Computed values

- 4H-carborundum in #186, Si-site Ru, 4H polytype, hexagonal (h) Si site, neutral, 1e20 defects/cm³: HSE06 (partly with r²SCAN force constants) + T-matrix and Boltzmann transport (remark: the same calculation in r2SCAN missed its lab check; from a small supercell, whose images affect the defect strongly) mean phonon scattering rate at 2 THz due solely to defect-induced IFC changes 0.057 ns⁻¹, mean phonon scattering rate at 3 THz due solely to defect-induced IFC changes 0.31 ns⁻¹, mean phonon scattering rate at 4 THz due solely to defect-induced IFC changes 1.2 ns⁻¹, mean phonon scattering rate at 6 THz due solely to defect-induced IFC changes 16 ns⁻¹, mean phonon scattering rate at 8 THz due solely to defect-induced IFC changes 120 ns⁻¹, mean phonon scattering rate at 12 THz due solely to defect-induced IFC changes 53 ns⁻¹
- 2H-aluminium nitride, Al-site Mn, neutral, 4 unpaired electrons, 1e20 defects/cm³: HSE06 (partly with r²SCAN force constants) + T-matrix and Boltzmann transport (remark: the same calculation in r2SCAN missed its lab check; leaves out scattering by the defect's spin or reorientation) mean phonon scattering rate at 2 THz due solely to defect-induced IFC changes 1.1 ns⁻¹, mean phonon scattering rate at 3 THz due solely to defect-induced IFC changes 5.9 ns⁻¹, mean phonon scattering rate at 4 THz due solely to defect-induced IFC changes 22 ns⁻¹, mean phonon scattering rate at 6 THz due solely to defect-induced IFC changes 120 ns⁻¹, mean phonon scattering rate at 8 THz due solely to defect-induced IFC changes 79 ns⁻¹, mean phonon scattering rate at 12 THz due solely to defect-induced IFC changes 43 ns⁻¹
- cassiterite (stannic oxide), Sn-site Zr, neutral, 1e20 defects/cm³: r²SCAN + T-matrix and Boltzmann transport (remark: this method missed its lab check) mean phonon scattering rate at 1.5 THz due solely to defect-induced IFC changes 0.25 ns⁻¹, mean phonon scattering rate at 2 THz due solely to defect-induced IFC changes 2.3 ns⁻¹, mean phonon scattering rate at 3 THz due solely to defect-induced IFC changes 36 ns⁻¹, mean phonon scattering rate at 4 THz due solely to defect-induced IFC changes 24 ns⁻¹, mean phonon scattering rate at 6 THz due solely to defect-induced IFC changes 11 ns⁻¹, mean phonon scattering rate at 8 THz due solely to defect-induced IFC changes 21 ns⁻¹
- cubic aluminium phosphide, Al-site As, charge +2, no free-carrier scattering, 1e20 defects/cm³: PBEsol (partly with r²SCAN force constants) + T-matrix and Boltzmann transport (remark: the same calculation in r2SCAN missed its lab check on dopants that give free carriers; the defect's scattering is probably a little low) mean phonon scattering rate at 1 THz due solely to defect-induced IFC changes 0.028 ns⁻¹, mean phonon scattering rate at 1.5 THz due solely to defect-induced IFC changes 0.20 ns⁻¹, mean phonon scattering rate at 2 THz due solely to defect-induced IFC changes 0.76 ns⁻¹, mean phonon scattering rate at 3 THz due solely to defect-induced IFC changes 17 ns⁻¹, mean phonon scattering rate at 4 THz due solely to defect-induced IFC changes 56 ns⁻¹, mean phonon scattering rate at 6 THz due solely to defect-induced IFC changes 42 ns⁻¹
- diamond-cubic germanium, Na in an interstitial position, charge +1, no free-carrier scattering, 1e20 defects/cm³: r²SCAN + T-matrix and Boltzmann transport (remark: this method missed its lab check on dopants that give free carriers) mean phonon scattering rate at 0.5 THz due solely to defect-induced IFC changes 0.0057 ns⁻¹, mean phonon scattering rate at 1 THz due solely to defect-induced IFC changes 0.11 ns⁻¹, mean phonon scattering rate at 1.5 THz due solely to defect-induced IFC changes 0.80 ns⁻¹, mean phonon scattering rate at 2 THz due solely to defect-induced IFC changes 14 ns⁻¹, mean phonon scattering rate at 3 THz due solely to defect-induced IFC changes 65 ns⁻¹, mean phonon scattering rate at 4 THz due solely to defect-induced IFC changes 34 ns⁻¹
- cubic boron monophosphide, P-site N, neutral, 1e20 defects/cm³: HSE06 (partly with r²SCAN force constants) + T-matrix and Boltzmann transport (remark: the same calculation in r2SCAN missed its lab check) mean phonon scattering rate at 1.5 THz due solely to defect-induced IFC changes 0.0019 ns⁻¹, mean phonon scattering rate at 2 THz due solely to defect-induced IFC changes 0.0067 ns⁻¹, mean phonon scattering rate at 3 THz due solely to defect-induced IFC changes 0.045 ns⁻¹, mean phonon scattering rate at 4 THz due solely to defect-induced IFC changes 0.20 ns⁻¹, mean phonon scattering rate at 6 THz due solely to defect-induced IFC changes 1.9 ns⁻¹, mean phonon scattering rate at 8 THz due solely to defect-induced IFC changes 12 ns⁻¹
- bixbyite indium sesquioxide in #206, O-site N, neutral, 1 unpaired electron, 1e20 defects/cm³: PBEsol (partly with r²SCAN force constants) + T-matrix and Boltzmann transport (remark: the same calculation in r2SCAN missed its lab check; leaves out scattering by the defect's spin or reorientation) mean phonon scattering rate at 0.5 THz due solely to defect-induced IFC changes 0.025 ns⁻¹, mean phonon scattering rate at 1 THz due solely to defect-induced IFC changes 0.43 ns⁻¹, mean phonon scattering rate at 1.5 THz due solely to defect-induced IFC changes 2.5 ns⁻¹, mean phonon scattering rate at 2 THz due solely to defect-induced IFC changes 9.7 ns⁻¹, mean phonon scattering rate at 3 THz due solely to defect-induced IFC changes 20 ns⁻¹, mean phonon scattering rate at 4 THz due solely to defect-induced IFC changes 17 ns⁻¹
- cubic gallium(III) phosphide, O in an interstitial position, neutral, 1e20 defects/cm³: HSE06 (partly with r²SCAN force constants) + T-matrix and Boltzmann transport (remark: the same calculation in r2SCAN missed its lab check; rough, as an atom is too loosely held to be harmonic) mean phonon scattering rate at 0.5 THz due solely to defect-induced IFC changes 0.0022 ns⁻¹, mean phonon scattering rate at 1 THz due solely to defect-induced IFC changes 0.060 ns⁻¹, mean phonon scattering rate at 1.5 THz due solely to defect-induced IFC changes 2.6 ns⁻¹, mean phonon scattering rate at 2 THz due solely to defect-induced IFC changes 37 ns⁻¹, mean phonon scattering rate at 3 THz due solely to defect-induced IFC changes 43 ns⁻¹
- cubic aluminium arsenide, Zn in an interstitial position, charge +2, no free-carrier scattering, 1e20 defects/cm³: PBEsol (partly with r²SCAN force constants) + T-matrix and Boltzmann transport (remark: the same calculation in r2SCAN missed its lab check on dopants that give free carriers; the defect's scattering is probably a little low) mean phonon scattering rate at 0.5 THz due solely to defect-induced IFC changes 0.0021 ns⁻¹, mean phonon scattering rate at 1 THz due solely to defect-induced IFC changes 0.061 ns⁻¹, mean phonon scattering rate at 1.5 THz due solely to defect-induced IFC changes 0.94 ns⁻¹, mean phonon scattering rate at 2 THz due solely to defect-induced IFC changes 29 ns⁻¹, mean phonon scattering rate at 3 THz due solely to defect-induced IFC changes 56 ns⁻¹, mean phonon scattering rate at 4 THz due solely to defect-induced IFC changes 82 ns⁻¹
- cubic boron monoarsenide in #216, B-site In, neutral, 1e20 defects/cm³: r²SCAN + T-matrix and Boltzmann transport (remark: this method missed its lab check) mean phonon scattering rate at 1.5 THz due solely to defect-induced IFC changes 0.20 ns⁻¹, mean phonon scattering rate at 2 THz due solely to defect-induced IFC changes 0.72 ns⁻¹, mean phonon scattering rate at 3 THz due solely to defect-induced IFC changes 6.3 ns⁻¹, mean phonon scattering rate at 4 THz due solely to defect-induced IFC changes 100 ns⁻¹, mean phonon scattering rate at 6 THz due solely to defect-induced IFC changes 64 ns⁻¹, mean phonon scattering rate at 8 THz due solely to defect-induced IFC changes 36 ns⁻¹
- elemental silicon-I, substitutional Te, charge +2, no free-carrier scattering, 1e20 defects/cm³: r²SCAN + T-matrix and Boltzmann transport (remark: this method missed its lab check on dopants that give free carriers) mean phonon scattering rate at 1 THz due solely to defect-induced IFC changes 0.016 ns⁻¹, mean phonon scattering rate at 1.5 THz due solely to defect-induced IFC changes 0.096 ns⁻¹, mean phonon scattering rate at 2 THz due solely to defect-induced IFC changes 0.37 ns⁻¹, mean phonon scattering rate at 3 THz due solely to defect-induced IFC changes 4.0 ns⁻¹, mean phonon scattering rate at 4 THz due solely to defect-induced IFC changes 36 ns⁻¹, mean phonon scattering rate at 6 THz due solely to defect-induced IFC changes 22 ns⁻¹
- alpha-aluminium oxide, Al-site Ir, neutral, 1e20 defects/cm³: PBEsol (partly with r²SCAN force constants) + T-matrix and Boltzmann transport (remark: the same calculation in r2SCAN missed its lab check) mean phonon scattering rate at 2 THz due solely to defect-induced IFC changes 0.40 ns⁻¹, mean phonon scattering rate at 3 THz due solely to defect-induced IFC changes 2.1 ns⁻¹, mean phonon scattering rate at 4 THz due solely to defect-induced IFC changes 6.9 ns⁻¹, mean phonon scattering rate at 6 THz due solely to defect-induced IFC changes 34 ns⁻¹, mean phonon scattering rate at 8 THz due solely to defect-induced IFC changes 47 ns⁻¹, mean phonon scattering rate at 12 THz due solely to defect-induced IFC changes 93 ns⁻¹
- hexagonal gallium(III) nitride, Ga-site Ni, neutral, 3 unpaired electrons, 1e20 defects/cm³: PBEsol (partly with r²SCAN force constants) + T-matrix and Boltzmann transport (remark: the same calculation in r2SCAN missed its lab check; leaves out scattering by the defect's spin or reorientation) mean phonon scattering rate at 1 THz due solely to defect-induced IFC changes 0.0068 ns⁻¹, mean phonon scattering rate at 1.5 THz due solely to defect-induced IFC changes 0.038 ns⁻¹, mean phonon scattering rate at 2 THz due solely to defect-induced IFC changes 0.13 ns⁻¹, mean phonon scattering rate at 3 THz due solely to defect-induced IFC changes 0.90 ns⁻¹, mean phonon scattering rate at 4 THz due solely to defect-induced IFC changes 7.0 ns⁻¹, mean phonon scattering rate at 6 THz due solely to defect-induced IFC changes 22 ns⁻¹
- diamond (carbon), substitutional O, charge -1, 1 unpaired electron, no free-carrier scattering, 1e20 defects/cm³: HSE06 (partly with r²SCAN force constants) + T-matrix and Boltzmann transport (remark: the same calculation in r2SCAN missed its lab check on dopants that give free carriers; leaves out scattering by the defect's spin or reorientation; rough, as its spin state depends on the k-points) mean phonon scattering rate at 4 THz due solely to defect-induced IFC changes 0.41 ns⁻¹, mean phonon scattering rate at 6 THz due solely to defect-induced IFC changes 2.5 ns⁻¹, mean phonon scattering rate at 8 THz due solely to defect-induced IFC changes 12 ns⁻¹, mean phonon scattering rate at 12 THz due solely to defect-induced IFC changes 170 ns⁻¹, mean phonon scattering rate at 16 THz due solely to defect-induced IFC changes 150 ns⁻¹, mean phonon scattering rate at 24 THz due solely to defect-induced IFC changes 110 ns⁻¹
- wurtzite zinc(II) oxide in #186, Zn-site Nb, charge +3, no free-carrier scattering, 1e20 defects/cm³: HSE06 (partly with r²SCAN force constants) + T-matrix and Boltzmann transport (remark: the same calculation in r2SCAN missed its lab check on dopants that give free carriers; the defect's scattering is probably a little low; the change in the bonds probably reaches beyond the atoms calculated; the longest shear waves are probably too slow) mean phonon scattering rate at 0.5 THz due solely to defect-induced IFC changes 0.21 ns⁻¹, mean phonon scattering rate at 1 THz due solely to defect-induced IFC changes 2.0 ns⁻¹
- c-boron nitride, P in an interstitial position, charge +1, no free-carrier scattering, 1e20 defects/cm³: PBEsol (partly with r²SCAN force constants) + T-matrix and Boltzmann transport (remark: the same calculation in r2SCAN missed its lab check on dopants that give free carriers; the defect's scattering is probably a little low) mean phonon scattering rate at 3 THz due solely to defect-induced IFC changes 6.3 ns⁻¹, mean phonon scattering rate at 4 THz due solely to defect-induced IFC changes 37 ns⁻¹, mean phonon scattering rate at 6 THz due solely to defect-induced IFC changes 390 ns⁻¹, mean phonon scattering rate at 8 THz due solely to defect-induced IFC changes 130 ns⁻¹, mean phonon scattering rate at 12 THz due solely to defect-induced IFC changes 120 ns⁻¹, mean phonon scattering rate at 16 THz due solely to defect-induced IFC changes 170 ns⁻¹
- zincblende gallium(III) arsenide in #216, Ga-site Li, charge -2, no free-carrier scattering, 1e20 defects/cm³: PBEsol (partly with r²SCAN force constants) + T-matrix and Boltzmann transport (remark: the same calculation in r2SCAN missed its lab check on dopants that give free carriers; the defect's scattering is probably a little low; the change in the bonds probably reaches beyond the atoms calculated; from a small supercell, whose images affect the defect strongly) mean phonon scattering rate at 0.5 THz due solely to defect-induced IFC changes 0.085 ns⁻¹, mean phonon scattering rate at 1 THz due solely to defect-induced IFC changes 2.3 ns⁻¹, mean phonon scattering rate at 1.5 THz due solely to defect-induced IFC changes 72 ns⁻¹, mean phonon scattering rate at 2 THz due solely to defect-induced IFC changes 68 ns⁻¹, mean phonon scattering rate at 3 THz due solely to defect-induced IFC changes 51 ns⁻¹, mean phonon scattering rate at 4 THz due solely to defect-induced IFC changes 63 ns⁻¹
- rhombohedral IGZO in #160, Ga-site Cr, ordered model, charge +1, 2 unpaired electrons, no free-carrier scattering, 1e20 defects/cm³: PBEsol (partly with r²SCAN force constants) + T-matrix and Boltzmann transport (remark: the same calculation in r2SCAN missed its lab check on dopants that give free carriers; the defect's scattering is probably a little low; leaves out scattering by the defect's spin or reorientation; the real, disordered material conducts heat much less well) mean phonon scattering rate at 0.5 THz due solely to defect-induced IFC changes 0.0058 ns⁻¹, mean phonon scattering rate at 1 THz due solely to defect-induced IFC changes 0.074 ns⁻¹, mean phonon scattering rate at 1.5 THz due solely to defect-induced IFC changes 0.34 ns⁻¹, mean phonon scattering rate at 2 THz due solely to defect-induced IFC changes 1.4 ns⁻¹, mean phonon scattering rate at 3 THz due solely to defect-induced IFC changes 15 ns⁻¹, mean phonon scattering rate at 4 THz due solely to defect-induced IFC changes 19 ns⁻¹
- monoclinic HfO2 in P21/c, Al on Hf's site, charge +1, no free-carrier scattering, 1e20 defects/cm³: HSE06 (partly with r²SCAN force constants) + T-matrix and Boltzmann transport (remark: the same calculation in r2SCAN missed its lab check on dopants that give free carriers; the defect's scattering is probably a little low; the host's anharmonic force constants fit less well than usual; rough, as a distortion around the defect is nearly unstable) mean phonon scattering rate at 1.5 THz due solely to defect-induced IFC changes 150 ns⁻¹, mean phonon scattering rate at 2 THz due solely to defect-induced IFC changes 28 ns⁻¹, mean phonon scattering rate at 3 THz due solely to defect-induced IFC changes 69 ns⁻¹, mean phonon scattering rate at 4 THz due solely to defect-induced IFC changes 82 ns⁻¹, mean phonon scattering rate at 6 THz due solely to defect-induced IFC changes 110 ns⁻¹, mean phonon scattering rate at 8 THz due solely to defect-induced IFC changes 120 ns⁻¹
- β-trisilicon tetranitride in #176, Si-site Ca, charge -2, no free-carrier scattering, 1e20 defects/cm³: HSE06 (partly with r²SCAN force constants) + T-matrix and Boltzmann transport (remark: the same calculation in r2SCAN missed its lab check on dopants that give free carriers; the defect's scattering is probably a little low; this method makes the pure crystal's conductivity far too high) mean phonon scattering rate at 2 THz due solely to defect-induced IFC changes 7.4 ns⁻¹, mean phonon scattering rate at 3 THz due solely to defect-induced IFC changes 160 ns⁻¹, mean phonon scattering rate at 4 THz due solely to defect-induced IFC changes 210 ns⁻¹, mean phonon scattering rate at 6 THz due solely to defect-induced IFC changes 280 ns⁻¹, mean phonon scattering rate at 8 THz due solely to defect-induced IFC changes 210 ns⁻¹, mean phonon scattering rate at 12 THz due solely to defect-induced IFC changes 160 ns⁻¹
- MgO in Fm-3m, Pb on Mg's site, neutral, 1e20 defects/cm³: r²SCAN + T-matrix and Boltzmann transport (remark: this method missed its lab check) mean phonon scattering rate at 2 THz due solely to defect-induced IFC changes 0.39 ns⁻¹, mean phonon scattering rate at 3 THz due solely to defect-induced IFC changes 2.2 ns⁻¹, mean phonon scattering rate at 4 THz due solely to defect-induced IFC changes 9.2 ns⁻¹, mean phonon scattering rate at 6 THz due solely to defect-induced IFC changes 140 ns⁻¹, mean phonon scattering rate at 8 THz due solely to defect-induced IFC changes 140 ns⁻¹, mean phonon scattering rate at 12 THz due solely to defect-induced IFC changes 190 ns⁻¹
- beta-gallia, Ga-site Y, octahedral Ga site, neutral, 1e20 defects/cm³: r²SCAN + T-matrix and Boltzmann transport (remark: this method missed its lab check) mean phonon scattering rate at 1.5 THz due solely to defect-induced IFC changes 2.1 ns⁻¹, mean phonon scattering rate at 2 THz due solely to defect-induced IFC changes 12 ns⁻¹, mean phonon scattering rate at 3 THz due solely to defect-induced IFC changes 74 ns⁻¹, mean phonon scattering rate at 4 THz due solely to defect-induced IFC changes 63 ns⁻¹, mean phonon scattering rate at 6 THz due solely to defect-induced IFC changes 45 ns⁻¹
- zincblende GeSi in #216, Ge-site Bi, ordered model, charge +1, no free-carrier scattering, 1e20 defects/cm³: HSE06 (partly with r²SCAN force constants) + T-matrix and Boltzmann transport (remark: the same calculation in r2SCAN missed its lab check on dopants that give free carriers; the real, disordered material conducts heat much less well) mean phonon scattering rate at 0.5 THz due solely to defect-induced IFC changes 0.0011 ns⁻¹, mean phonon scattering rate at 1 THz due solely to defect-induced IFC changes 0.019 ns⁻¹, mean phonon scattering rate at 1.5 THz due solely to defect-induced IFC changes 0.13 ns⁻¹, mean phonon scattering rate at 2 THz due solely to defect-induced IFC changes 0.70 ns⁻¹, mean phonon scattering rate at 3 THz due solely to defect-induced IFC changes 24 ns⁻¹, mean phonon scattering rate at 4 THz due solely to defect-induced IFC changes 14 ns⁻¹
- monoclinic zirconium oxide in #14, Zr-site As, charge -1, no free-carrier scattering, 1e20 defects/cm³: PBEsol (partly with r²SCAN force constants) + T-matrix and Boltzmann transport (remark: the same calculation in r2SCAN missed its lab check on dopants that give free carriers; the defect's scattering is probably a little low; the host's anharmonic force constants fit less well than usual) mean phonon scattering rate at 1.5 THz due solely to defect-induced IFC changes 0.81 ns⁻¹, mean phonon scattering rate at 2 THz due solely to defect-induced IFC changes 3.0 ns⁻¹, mean phonon scattering rate at 3 THz due solely to defect-induced IFC changes 33 ns⁻¹, mean phonon scattering rate at 4 THz due solely to defect-induced IFC changes 76 ns⁻¹, mean phonon scattering rate at 6 THz due solely to defect-induced IFC changes 73 ns⁻¹, mean phonon scattering rate at 8 THz due solely to defect-induced IFC changes 97 ns⁻¹
- rutile germanium oxide, O-site S, neutral, 1e20 defects/cm³: HSE06 (partly with r²SCAN force constants) + T-matrix and Boltzmann transport (remark: the same calculation in r2SCAN missed its lab check) mean phonon scattering rate at 1.5 THz due solely to defect-induced IFC changes 0.58 ns⁻¹, mean phonon scattering rate at 2 THz due solely to defect-induced IFC changes 2.0 ns⁻¹, mean phonon scattering rate at 3 THz due solely to defect-induced IFC changes 20 ns⁻¹, mean phonon scattering rate at 4 THz due solely to defect-induced IFC changes 77 ns⁻¹, mean phonon scattering rate at 6 THz due solely to defect-induced IFC changes 80 ns⁻¹, mean phonon scattering rate at 8 THz due solely to defect-induced IFC changes 67 ns⁻¹
- zinc-blende InP in F-43m, Hf on In's site, charge +1, no free-carrier scattering, 1e20 defects/cm³: HSE06 (partly with r²SCAN force constants) + T-matrix and Boltzmann transport (remark: the same calculation in r2SCAN missed its lab check on dopants that give free carriers; the defect's scattering is probably a little low) mean phonon scattering rate at 0.5 THz due solely to defect-induced IFC changes 0.038 ns⁻¹, mean phonon scattering rate at 1 THz due solely to defect-induced IFC changes 0.92 ns⁻¹, mean phonon scattering rate at 1.5 THz due solely to defect-induced IFC changes 8.2 ns⁻¹, mean phonon scattering rate at 2 THz due solely to defect-induced IFC changes 28 ns⁻¹, mean phonon scattering rate at 3 THz due solely to defect-induced IFC changes 26 ns⁻¹
- zinc-blende InAs in F-43m, F on As's site, charge +2, F relaxed off the site, no free-carrier scattering, 1e20 defects/cm³: r²SCAN + T-matrix and Boltzmann transport (remark: this method missed its lab check on dopants that give free carriers; the defect's scattering is probably a little low; the host's gap nearly or wholly closes in this functional; rough, as a distortion around the defect is nearly unstable) mean phonon scattering rate at 0.5 THz due solely to defect-induced IFC changes 1.3 ns⁻¹, mean phonon scattering rate at 1 THz due solely to defect-induced IFC changes 90 ns⁻¹, mean phonon scattering rate at 1.5 THz due solely to defect-induced IFC changes 68 ns⁻¹, mean phonon scattering rate at 2 THz due solely to defect-induced IFC changes 79 ns⁻¹